| formula | symmetry | case | theory | remark | E_surf [J/m2] |
|---|---|---|---|---|---|
| (0 0 1)-oriented beta-LiAlH4 surface | - | 13.0 Å thick | PBEsol | - | 0.24 |
| Y3AgZn2 | P4/mmm | (110) surface, 7.5 Å film | PBEsol | - | 1.18 |
| (1 0 0)-oriented tetragonal LaNiGe3 surface | I4mm | 6.6 Å thick | r²SCAN | - | 0.90 |
| (1 0 0)-oriented tetragonal YbMn2Ge2 surface | I4/mmm | 7.8 Å thick | r²SCAN | doubtful: it includes the strain energy of another functional's geometry | 1.56 |
| (0 0 1)-oriented monoclinic ZrTaO4 surface | P2_1/c | 7.9 Å thick | r²SCAN | - | 1.48 |
| (0 1 0)-oriented monoclinic La2PtSn2 surface | C2/m | 7.0 Å thick | BEEF-vdW | doubtful: it includes the strain energy of another functional's geometry | 1.07 |
| (1 1 0)-oriented B19 WIr surface | - | 10.5 Å thick | vdW-DF3-opt1 | doubtful: it includes the strain energy of another functional's geometry | 3.64 |
| YCu2Zn | Pnma | (100) surface, 3.4 Å film | r²SCAN | - | 1.43 |
| Cs3AuO | P63/mmc | (10-10) surface, 6.7 Å film | MACE-MPA-0 (machine-learned potential) | - | 0.08 |
| (0 1 0)-oriented orthorhombic Ti3Pt2NiGe3 surface | Imm2 | 12.3 Å thick | vdW-DF3-opt1 | doubtful: it includes the strain energy of another functional's geometry | 2.15 |
| TaZn3 | P63/mmc | (0001) surface, 20.0 Å film | LDA | doubtful: it includes the strain energy of another functional's geometry | 2.35 |
| (1 0 0)-oriented orthorhombic LaFeSi2 surface | Cmcm | 6.2 Å thick | BEEF-vdW | doubtful: it includes the strain energy of another functional's geometry | 1.60 |
| (0 0 1)-oriented monoclinic HgSn3SbAs surface | P2_1/m | 8.9 Å thick | PBEsol+D3(BJ) | doubtful: it includes the strain energy of another functional's geometry | 0.79 |
| (0 0 1)-oriented delta-NbNi3 surface | - | 9.0 Å thick | PBEsol | - | 2.75 |
| (0 1 0)-oriented monoclinic Sc2GaAlN4 surface | C2/m | 4.6 Å thick | LDA | doubtful: it includes the strain energy of another functional's geometry | 2.94 |
| Sc2NO | C2/c | (001) surface, 11.1 Å film | HSE06 | doubtful: it includes the strain energy of another functional's geometry | 1.35 |
| (0 1 0)-oriented monoclinic Zr2Mo3Si4 surface | P2_1/c | 13.4 Å thick | r²SCAN | - | 2.36 |
| (0 1 0)-oriented monoclinic Ta2Se3 surface | P2_1/m | 5.0 Å thick | r²SCAN | - | 0.71 |
| Pd4AuSn | C2/m | (010) surface, 7.9 Å film | r²SCAN | - | 1.47 |
| (0001)-oriented rhombohedral TiMo4 surface | R-3m | 9.1 Å thick | PET-OMAD-S (machine-learned potential) | - | 3.01 |
| (1 0 0)-oriented tetragonal SrNi2P2 surface | I4/mmm | 11.7 Å thick | MACE-MPA-0 (machine-learned potential) | - | 1.02 |
| (11-20)-oriented rhombohedral Sc4IrCu2In surface | R-3m | 7.0 Å thick | HSE06 | doubtful: it includes the strain energy of another functional's geometry | 1.35 |
| (1 1 0)-oriented monoclinic Ba3Pd2Ge4 surface | C2/m | 4.0 Å thick | HSE06 | doubtful: it includes the strain energy of another functional's geometry | 0.63 |
| (0 0 1)-oriented cubic Ta3Ga2N surface | P4_132 | 7.0 Å thick | HSE03 | doubtful: it includes the strain energy of another functional's geometry | 2.35 |